FeNi4Rh4 (I4/mmm) was studied in r²SCAN, where its magnetic moment on the iron atom equals 3.18 μB, its magnetic moment on the nickel atom equals 0.89 μB and its magnetic moment on the rhodium atom equals 0.79 μB.
Within r²SCAN, Fe2Pt2Cu (C2/m) is found to have a magnetic moment on the iron atom of 3.22 μB, a magnetic moment on the platinum atom of 0.37 μB and a magnetic moment on the copper atom of 0.05 μB.
Within r²SCAN, NaPa2WO8 (Cmmm) is found to have a magnetic moment on the protactinium atom of 0.10 μB and a magnetic moment on the tungsten atom of 0.35 μB.
Zr6Co23 (Fm-3m) was studied in r²SCAN, where its magnetic moment on the zirconium atom equals -0.32 μB.
Within r2SCAN+rVV10, Y6RuSb2 (P-62m) is found to have a magnetic moment on the ruthenium atom of 0.07 μB.
Within r2SCAN+U, CuMnPu2O8 (Cmmm) is found to have a magnetic moment on the copper atom of -0.73 μB, a magnetic moment on the manganese atom of 2.84 μB and a magnetic moment on the plutonium atom of 2.83 μB.
Li2CdIrF8 (Cmmm) was studied in r²SCAN, where its magnetic moment on the iridium atom equals 0.50 μB.
Within r²SCAN, Hg2PuF8 (C2) is found to have a magnetic moment on the plutonium atom of 3.50 μB.